| Compound | Functional | Remark | Result |
|---|---|---|---|
| InAlAs2(001)/VN interface | r2SCAN with HSE06 band edges | this method failed a lab check: a barrier's change between two contacts on one III–V crystal; this method failed a lab check: a barrier's change between two nitrides or other such compounds on Si or Ge | electron barrier 0.86 eV; hole barrier 0.50 eV |
| film of trigonal SiTe2(0001) on orthorhombic CaZrO3(001) | r2SCAN+rVV10 | this method failed a lab check: work of separation | work of separation 0.34 J/m² |
| a-Hf0.7Y0.3O1.35N0.34/GaN | r2SCAN with hybrid band edges | a learned potential made the glass | hole barrier 0.339 eV |
| film of cubic Rb2PtCl6(111) on rhombohedral Bi2Se3(0001) | r2SCAN+rVV10 | - | work of separation 0.22 J/m²; shortest distance across 3.40 Å; interface dipole -0.17 eV |
| rhombohedral LiTaO3(11-20)/tetragonal MgAs4(103) | r2SCAN+rVV10 with HSE06 band edges | - | valence offset (film less substrate) -3.84 eV; conduction offset (film less substrate) 0.01 eV |
| GaAs(110)/V2Ga5 interface | r²SCAN | - | interface energy 1.12 J/m² |
| Cd0.4375Mg0.5625S0.3125Se0.6875/MgS0.1875Se0.8125 on InP(001) | HSE06 with spin–orbit coupling | - | electron barrier from the first layer into the second 0.642 eV; hole barrier from the first layer into the second 0.360 eV; theoretical first layer's gap 2.604 eV; theoretical second layer's gap 3.606 eV |
| NaF(001)–Hf(0001) interface | r2SCAN+rVV10 with HSE06 band edges | - | electron barrier 2.30 eV |
| Pm-3m RuAl(111) on Cmcm FeAl6(001) | r2SCAN+rVV10 | - | work of separation 5.55 J/m²; shortest distance across 2.34 Å; contact potential 0.52 eV |
| cubic ZnSe(110)/fluorite CaF2(110) | r2SCAN+rVV10 with HSE06 band edges | - | valence offset (film less substrate) 4.75 eV; conduction offset (film less substrate) -2.41 eV |
| film of cubic CoSi(100) on cubic Tl2PtCl6(100) | r2SCAN+rVV10 | this method failed a lab check: work of separation | work of separation 0.56 J/m² |
| H-terminated diamond(100)/HfRu interface | r2SCAN with HSE06 band edges | this method failed its lab check | electron barrier 3.84 eV; hole barrier 1.45 eV |